| compound | symmetry | functional | remark | enthalpy of mixing ΔH_mix from the Fm-3m end members CaS and PbS [meV atom⁻¹] |
|---|---|---|---|---|
| PbCa3S4 | Pm-3m, no. 221 | rev-vdW-DF2 | doubtful | 27.81 |